Computed values

LiNbO3-type ZnSnO3
functional: r2SCAN
E_f: -1.74 eV atom⁻¹

Nb2Mn3Ir (P63/mmc)
functional: r2SCAN
E_f: -0.29 eV atom⁻¹

tetragonal TiSn4O10 (#136)
functional: HSE06
E_f: -1.97 eV atom⁻¹

monoclinic Bi3AsTe2 (#15)
functional: r2SCAN+rVV10
E_f: -0.05 eV atom⁻¹

monoclinic MgTi4O9 (#12)
functional: r2SCAN
E_f: -3.17 eV atom⁻¹

inverse Heusler Fe2CoSi
functional: r2SCAN
E_f: -0.32 eV atom⁻¹

AgSn2As3 (Cc)
functional: r2SCAN+rVV10
E_f: -0.03 eV atom⁻¹

trigonal Fe5Ni (#164)
functional: r2SCAN
E_f: -0.05 eV atom⁻¹